W substituting for Ga together with added F near the amorphous SiO2/amorphous InGaZnO4 interface (structural model 2) (4.0 Å deep in a-InGaZnO4, measured from interface 1) was studied in HSE (remark: one site in one model; includes a wider rearrangement of the stack; an unsure charge correction; not checked against measurements), where its binding energy of F relative to a free F atom (positive if bound), Fermi level at the VBM of amorphous InGaZnO4 equals 1.70 eV, its energy released on binding a free F atom, with the Fermi level at mid-gap of amorphous InGaZnO4 equals 3.01 eV and its energy released on binding a free F atom, with the Fermi level at the conduction-band minimum of amorphous InGaZnO4 equals 4.32 eV.
Within HISS, a near-interfacial C DB (three back bonds to Si) with added F in a stack of SiO2 on {0001}-oriented 4H-SiC (d = 0.9 Å into 4H-SiC, interface 2: SiO2/C-face 4H-SiC(000-1)) (remark: one site in one model; the site was built around H, so may be tight; a lower structure may be missing; not checked against measurements) is found to have a binding energy of F relative to a free F atom (positive if bound), charge state 0 before and after binding of 3.79 eV, a F binding energy E_B w.r.t. the free atom in the p-type limit (E_F at the VBM of 4H-SiC, positive means bound) of 3.79 eV, a F binding energy E_b (free-atom reference, positive if bound, E_F at 4H-SiC midgap) of 3.79 eV and a fluorine binding energy referenced to the isolated atom in the n-type limit (Fermi energy at the CBM of 4H-SiC, positive if favorable) of 2.39 eV.
Within HISS, substitutional aluminum (Al_Ga) with additional fluorine near the a-Al2O3/a-InGaZnO4 heterointerface (2.2 Å deep in a-InGaZnO4, measured from interface 1) (remark: one site in one model; includes a wider rearrangement of the stack; an unsure charge correction; not checked against measurements) is found to have an energy released on binding a free F atom, with the Fermi level at mid-gap of amorphous InGaZnO4 of 2.22 eV.
Within r²SCAN, an As dangling bond (backed by one As, one Ga and one In) with added F near the interface of Al2O3 on As-terminated In0.5Ga0.5As(001) (0.9 Å deep in In0.5Ga0.5As, interface 1, top As-terminated In0.5Ga0.5As(001)/Al2O3 interface) (remark: one site in one model; the carrier is trapped on other atoms nearby; the site was built around H, so may be tight; a lower structure may be missing; the passivant doesn't stay bonded at the defect; the defect moves or rebonds away from this site; not checked against measurements) is found to have a binding energy of F relative to a free F atom (positive if bound), charge state 0 before and after binding of 5.11 eV.
an O vacancy with added F near the interface of amorphous Al2O3 on amorphous InGaZn4O7 (1.9 Å into the amorphous Al2O3 from interface 1) was studied in HSE (remark: one site in one model; a lower structure may be missing; not checked against measurements), where its binding energy of F relative to a free F atom (positive if bound), Fermi level at the VBM of amorphous InGaZn4O7 equals 2.50 eV, its energy released on binding a free F atom, with the Fermi level at mid-gap of amorphous InGaZn4O7 equals 3.74 eV and its energy released on binding a free F atom, with the Fermi level at the conduction-band minimum of amorphous InGaZn4O7 equals 4.98 eV.
an O vacancy with added F near the interface of amorphous HfO2 on amorphous InGaZn4O7 (1.0 Å into the amorphous HfO2 from interface 1) was studied in HSE (remark: one site in one model; not checked against measurements), where its binding energy of F relative to a free F atom (positive if bound), charge state +1 before and after binding equals 6.94 eV.
A Si dangling bond (backed by three Si, a centre of the Pb family) with added F near the interface of model 3 of the SiO2/Si(001) interface (0.9 Å deep in Si, measured from interface 1) was studied in HSE (remark: one site in one model; the site was built around H, so may be tight; a lower structure may be missing; not checked against measurements), where its binding energy of F relative to a free F atom (positive if bound), charge state 0 before and after binding equals 5.61 eV, its binding energy referenced to a single F atom in vacuum (p-type limit with E_F at the Si VBM, positive for exothermic binding) equals 5.61 eV, its dissociation energy to release a free F atom with the Fermi level at midgap of Si (positive if bound) equals 5.61 eV and its E_bind (isolated F atom reference, E_F = E_CBM(Si), > 0 if bound) equals 5.33 eV.